InV2O6 [No. 2] was studied in HSE06, where its calculated lowest direct bandgap equals 2.09 eV.